Q: What does PBEsol with the coupling to phonons give for LiPd3H4 [Pbam]?
A: The linear specific heat coefficient is 6.35 mJ/(mol K²).